gas-phase reaction Si(OiPr)4 → SiH(OiPr)3 + Me2CO
functional: PBE0-D3(BJ)
remark: not checked against measurements
reaction enthalpy at 298 K: 174.8 kJ/mol
reaction entropy at 298 K and 1 bar: 207 J/(mol K)

gas-phase ligand-exchange reaction AlF3 + Al(CH3)3 → Al(CH3)F2 + Al(CH3)2F
functional: ωB97M-V//ωB97X-D3(BJ)
remark: not checked against measurements
reaction enthalpy at 298 K: -40.4 kJ/mol
Gibbs energy of reaction at 100 °C and 1 bar: -47.7 kJ/mol
Gibbs energy of reaction at 200 °C and 1 bar: -49.7 kJ/mol
Gibbs energy of reaction at 300 °C and 1 bar: -51.6 kJ/mol
Gibbs energy of reaction at 400 °C and 1 bar: -53.6 kJ/mol

gas-phase reaction SiH3(NEt2) + HF → SiH3F + HNEt2
functional: r²SCAN-D4//PBE0-D3(BJ)
remark: not checked against measurements
reaction enthalpy at 298 K: -87.3 kJ/mol

gas-phase reaction CH2CHNCH2 → CH2NH + C2H2
functional: ωB97M(2)//PBE0-D3(BJ)
remark: not checked against measurements
reaction enthalpy at 298 K: 151.7 kJ/mol